Simulation summary

Calculations on Ni6GaGe (space group P4/mmm) with r²SCAN yield a quadrupole coupling size (Ge) of 0.487 MHz and a highest NQR line (Ge) of 0.081 MHz.
With r²SCAN, we obtain for LaZrIn2 (space group P4/mmm) a quadrupole coupling size (Zr) of 20.1 MHz, a highest NQR line (Zr) of 6.02 MHz, a field gradient Vzz (In) of -12.7 ×10²¹ V/m², a field gradient's asymmetry (In) of 0.00, a quadrupole coupling size (In) of 238 MHz and a highest NQR line (In) of 39.6 MHz.
With r²SCAN, we obtain for Nb2Pd9Sb (space group P4/mmm, #123) a quadrupole coupling size (Sb) of 16.2 MHz and a highest NQR line (Sb) of 4.86 MHz.
With r²SCAN, we obtain for La2Au4AlSi3 (space group P-4m2) a quadrupole coupling size (Al) of 8.71 MHz and a highest NQR line (Al) of 2.61 MHz.
With r2SCAN+rVV10, we obtain for RbNp2SbS8 (space group Cm) a quadrupole coupling size (Sb) of 286 MHz and a highest NQR line (Sb) of 79.7 MHz.
With r²SCAN, we obtain for CuAu4Zn4 (space group I4/mmm, #139) a quadrupole coupling size (Zn) of 7.00 MHz and a highest NQR line (Zn) of 2.09 MHz.
With r2SCAN+rVV10, we obtain for GdFeO3-type BaZrS3 a quadrupole coupling size (Zr) of 2.76 MHz and a highest NQR line (Zr) of 0.807 MHz.
Calculations on Cu3VSeS3 (space group R3m, #160) with r²SCAN yield a quadrupole coupling size (S) of 3.95 MHz and a highest NQR line (S) of 1.97 MHz.
Calculations on MgZrS3 (space group P2_1/m, #11) with r²SCAN yield a quadrupole coupling size (Zr) of 12.0 MHz and a highest NQR line (Zr) of 3.58 MHz.
With r2SCAN+rVV10, we obtain for BaCaZnSb2 (space group Cmc21) a quadrupole coupling size (Ca) of 1.17 MHz, a highest NQR line (Ca) of 0.250 MHz, a field gradient Vzz (Zn) of 1.97 ×10²¹ V/m², a field gradient's asymmetry (Zn) of 0.78, a quadrupole coupling size (Zn) of 5.82 MHz and a highest NQR line (Zn) of 1.60 MHz.
Calculations on HfTaMn4 (space group P-6m2, #187) with r²SCAN yield a quadrupole coupling size (Ta) of 867 MHz and a highest NQR line (Ta) of 184 MHz.
With r²SCAN, we obtain for Cu2AsSeS2 (space group Cmc2_1, #36) a quadrupole coupling size (S) of 20.8 MHz and a highest NQR line (S) of 10.5 MHz.
With r²SCAN, we obtain for ScHf2Si2 (space group P4/mbm) a quadrupole coupling size (Hf) of 777 MHz, a highest NQR line (Hf) of 165 MHz, a field gradient Vzz (Si) of 2.14 ×10²¹ V/m² and a field gradient's asymmetry (Si) of 0.12.
With r2SCAN+U, we obtain for Sc2GaVO6 (space group R3, #146) a quadrupole coupling size (V) of 10.4 MHz and a highest NQR line (V) of 2.22 MHz.
Calculations on K2Mg(SO4)2·2H2O (space group P-1, #2) with r²SCAN yield a quadrupole coupling size (Mg) of 6.31 MHz, a highest NQR line (Mg) of 1.74 MHz, a field gradient Vzz (S) of -1.70 ×10²¹ V/m², a field gradient's asymmetry (S) of 0.01, a quadrupole coupling size (S) of 2.86 MHz and a highest NQR line (S) of 1.43 MHz.
Calculations on LaBiO2S (space group P3m1, #156) with r²SCAN yield a quadrupole coupling size (Bi) of 76.1 MHz, a highest NQR line (Bi) of 12.7 MHz, a field gradient Vzz (S) of 1.84 ×10²¹ V/m², a field gradient's asymmetry (S) of 0.00, a quadrupole coupling size (S) of 3.09 MHz and a highest NQR line (S) of 1.55 MHz.